First-principles data

ordered Mg0.5Zn0.5Se0.75Te0.25 [#8], (010) facet, thickness t = 10.4 Å
functional: LDA
EA: 4.01 eV

SnPtSSe3 [Cm], sheet, 2 layers
functional: HSE06+D3
remark: doubtful
EA: 4.83 eV